Calculated properties

Q: What does PBEsol give for cubic CsYbCl$_{3}$?
A: The density is 4.620 g/cm^3.

Task: estimate the SG4 result for TaTiW2 [P2/m].
Answer: volume 16.2 Å^3/atom

Task: estimate the DD-RSH-CAM result for Rb2Li2GeO4 [C2/m].
Answer: calculated smallest direct gap 6.514 eV

Q: What does TASK give for SrCaS$_{2}$ [R$\bar{3}$m]?
A: The calculated electronic band gap is 3.85 eV.

Q: What does r²SCAN give for La2Rh2Ag [P2/m] (-1.2% biaxial strain in the (001) plane) (remark: without LO-TO splitting)?
A: The highest Γ-point phonon frequency is 158 cm⁻¹.

Task: estimate the PBEsol result for KSr$_{3}$Zn$_{2}$ [P4mm] (remark: without LO-TO splitting).
Answer: highest Γ-point phonon frequency 117 cm⁻¹

Task: estimate the HSE06 result for MnPtS$_{4}$ [P$\bar{1}$].
Answer: maximum site-projected spin moment 3.501 Bohr magnetons

Q: What does HISS+SOC give for LuZrZn$_{6}$ [P$\bar{6}$m2]?
A: The calculated electronic band gap is 0.00 eV.